Simulation summary

2H-WSe₂ (P63/mmc) with 6.25% of the Se atoms replaced by Br (2.0×10²¹ cm⁻³), bulk layered crystal, periodic array of neutral dopants, at the undoped r2SCAN+rVV10 lattice, no spin-orbit coupling by TASK on r2SCAN+rVV10 geometries (remark: the same calculation in HSE06 missed its lab check) -> calculated energy gap change of the dopant-free host with an equal number of excess electrons in a homogeneous neutralizing background -0.019 eV
2H-stacked WSe₂ (P63/mmc) in which phosphorus substitutes for 2.08% of the selenium atoms (impurity density 6.7×10²⁰ cm⁻³), bulk layered crystal, periodic array of neutral dopants, at the undoped r2SCAN+rVV10 lattice, no spin-orbit coupling by r2SCAN on r2SCAN+rVV10 geometries (remark: the same calculation in HSE06 missed its lab check) -> calculated band gap change of the undoped host at the same hole concentration in a jellium background 0.008 eV
cubic SrTiO₃ (Pm-3m) with a 12.5% Sb fraction on the Ti sublattice (2.1×10²¹ cm⁻³), periodic array of neutral dopants, at the undoped r2SCAN lattice, no spin-orbit coupling by LAK on r2SCAN geometries (remark: the same calculation in HSE06 missed its lab check; forms that distort the whole host were lower) -> calculated energy gap change of the dopant-free host with an equal number of excess electrons in a homogeneous neutralizing background 0.181 eV, optical effective mass for the same electron doping modelled by a uniform neutralising background instead of dopants 0.824 m₀, bare plasma frequency ωp of the dopant-free host with equally many electrons in jellium 1.87 eV
Y-substituted R3m InGaZnO₄ (Zn-site fraction 6.25%, dopant density 7.7×10²⁰ cm⁻³), crystal with Ga and Zn in separate layers, periodic array of neutral dopants, at the undoped r2SCAN lattice, no spin-orbit coupling by DFT (r2SCAN) (remark: the same calculation in HSE06 missed its lab check) -> calculated energy gap change of the dopant-free host with an equal number of excess electrons in a homogeneous neutralizing background -0.001 eV, increase in the optical gap ΔEg,opt (undoped host, equal electron density in jellium) 1.007 eV, optical effective mass for the same electron doping modelled by a uniform neutralising background instead of dopants 0.390 m₀, bare plasma frequency ωp of the dopant-free host with equally many electrons in jellium 1.65 eV
heavily germanium-doped BP (F-43m, 2.7×10²¹ dopant atoms/cm³ on 6.25% of the phosphorus sites), periodic array of neutral dopants, at the undoped r2SCAN lattice, no spin-orbit coupling by LAK on r2SCAN geometries (remark: the same calculation in HSE06 missed its lab check) -> calculated band gap change of the undoped host at the same hole concentration in a jellium background 0.041 eV, optical mass m_opt with the acceptors replaced by host atoms and jellium at the same hole count 0.450 m₀, unscreened plasma energy of the undoped host at the same hole concentration with a jellium background 2.86 eV
InGaZnO4 (R3m) with Br on 2.78% of the O sites (1.4×10²¹ cm⁻³), crystal with Ga and Zn in separate layers, periodic array of neutral dopants, site beside 1 Ga and 3 Zn, at the undoped r2SCAN lattice, site symmetry m, no spin-orbit coupling by HSE06 on r2SCAN geometries (remark: this method missed its lab check) -> calculated energy gap change of the dopant-free host with an equal number of excess electrons in a homogeneous neutralizing background -0.130 eV, increase in the optical gap ΔEg,opt (undoped host, equal electron density in jellium) 1.257 eV, optical effective mass for the same electron doping modelled by a uniform neutralising background instead of dopants 0.443 m₀, bare plasma frequency ωp of the dopant-free host with equally many electrons in jellium 2.06 eV
P-doped SnO₂ (P42/mnm, 2.08% of Sn sites substituted, 5.7×10²⁰ cm⁻³), periodic array of neutral dopants, at the undoped r2SCAN lattice, no spin-orbit coupling by DFT (r2SCAN) (remark: the same calculation in HSE06 missed its lab check) -> calculated energy gap change of the dopant-free host with an equal number of excess electrons in a homogeneous neutralizing background -0.003 eV, increase in the optical gap ΔEg,opt (undoped host, equal electron density in jellium) 1.026 eV, optical effective mass for the same electron doping modelled by a uniform neutralising background instead of dopants 0.344 m₀, bare plasma frequency ωp of the dopant-free host with equally many electrons in jellium 1.52 eV
α-Ga₂O₃ (R-3c) with Si/(Si+Ga) = 6.25% (2.6×10²¹ cm⁻³), periodic array of neutral dopants, at the undoped r2SCAN lattice, no spin-orbit coupling by DFT (r2SCAN) (remark: the same calculation in HSE06 missed its lab check) -> calculated energy gap change of the dopant-free host with an equal number of excess electrons in a homogeneous neutralizing background -0.038 eV, optical effective mass for the same electron doping modelled by a uniform neutralising background instead of dopants 0.536 m₀, bare plasma frequency ωp of the dopant-free host with equally many electrons in jellium 2.58 eV